DFT results

At the rev-vdW-DF2 level, Si-terminated ZrSi₂(021) with B at the transition state for inward diffusion (axes c < a < b, 1.6 B atoms/nm², between its most stable site up to 2.58 Å deep and that 2.58 to 5.16 Å deep) (remark: the saddle leads to a state with a displaced host atom) shows a B height above the topmost atoms of the clean surface of -4.56 angstrom, a r(B–nearest Si) of 1.94 angstrom, a r(B–nearest Zr) of 2.55 angstrom and a net Bader charge of B of -1.36 e.

At the rev-vdW-DF2 level, interstitial B in the subsurface region of the Al-terminated γ-TiAl (110) surface (indices of the four-atom cell, 1.5 B atoms/nm², most stable site up to 2.15 Å deep) shows a B height above the topmost atoms of the clean surface of -2.61 angstrom, a r(B–nearest Al) of 2.09 angstrom, a r(B–nearest Ti) of 2.13 angstrom and a net Bader charge of B of -2.44 e.